At the PBEsol level, the band of the rock of CH3 bonded to N (the highest in wavenumber of 3 such; 3 modes per cell) at the reacting site after the step O-H* + Mo(NMe2)4 → O-Mo(NMe2)3* + HNMe2 on α-cristobalite SiO2(101) with 4.9 single silanols per nm² (1.6 nm² cell) (remark: such values missed their lab check in r2SCAN+rVV10; the product may have lower forms) shows an intensity-weighted band center in the harmonic approximation of 1206 cm⁻¹.

At the r²SCAN+rVV10 level, the band of the symmetric Ge-Si stretch of SiH2 bonded to two Ge (one mode per cell) at the reacting site before the step SiH2* → Si* + H2(g) (bridging the two atoms of one dimer (Ge and Ge)) on otherwise H-covered Si(001)-2×1 with a top layer of Ge (2.4 nm² supercell) shows a harmonic normal-mode frequency of 398 cm⁻¹ and a harmonic band position after H → D exchange of 387 cm⁻¹.

According to r²SCAN, the (Si_Hf–v_Hf) defect complex in ferroelectric orthorhombic hafnium dioxide (charge -4, C1 symmetry, local vibrational mode: the 3rd highest of 3, mostly of atoms other than the defect's Si) (remark: its lab check passed, but had no case like this; may lie within the host's longitudinal optical band) has a mode frequency (harmonic) of 830 cm⁻¹, a harmonic wavenumber for ²⁸Si → ³⁰Si isotopic substitution at the Si atom of the defect of 827 cm⁻¹ and a harmonic wavenumber after ¹⁶O → ¹⁸O isotopic substitution of one oxygen atom 1.66 Å from the defect's silicon of 811 cm⁻¹.